Computed values

Crystal & Case & Theory & Remark & Quadrupole coupling C_Q of ¹⁷O [MHz] & Field-gradient asymmetry η \\
\hline
underdense amorphous InGaZnO4 of density 5.53 g/cm³ & O atom (bonded to 2 Ga and 1 Zn; 2.95 Å from the defect) at an O vacancy holding two H (charge 0; as two H on metals; the missing O was bonded to 1 In and 2 Ga; nearest metals Ga at 1.6 Å, In at 2.2 Å, Ga at 2.5 Å, Zn at 2.9 Å and Ga at 3.6 Å) & r2SCAN & such values missed their lab check; a learned potential made the glass & 5.40 & 0.77 \\
amorphous multicomponent oxide with In, Ga and Zn cations in a mole ratio of 3:1:2 & O atom (neighbours Ga at 1.87 Å (which has 5 O), Zn at 1.97 Å (4 O), In at 2.07 Å (6 O), Zn at 2.32 Å (4 O); 3.83 Å from the defect) at interstitial H (charge -1; as H on metal; nearest metals Zn at 1.7 Å, Zn at 1.7 Å, In at 3.0 Å, In at 3.2 Å and Ga at 3.3 Å) & LAK on r2SCAN geometries & such values missed their lab check; a learned potential made the glass; the structure isn't a minimum in HSE06; usually not the lowest form at this charge; includes a lasting rearrangement of the glass & -2.93 & 0.55 \\